Simulation summary

Task: estimate the HSE06 result for a (100)-oriented surface of SrAuIn in Pnma (film 11.5 angstroms in thickness).
Answer: electron work function 3.8 eV